First-principles data

DFT-PBEsol predicts that AgPt4Zn3 in I4/mmm (on the lattice of MgPt4Zn3) has an optical reflectance for 589 nm light of 56.36 %, an index of refraction n for 589 nm light of 2.631, an extinction coefficient k at 589 nm of 3.306, an index of refraction n for 193 nm light of 1.756 and an extinction coefficient k at 193 nm of 1.694.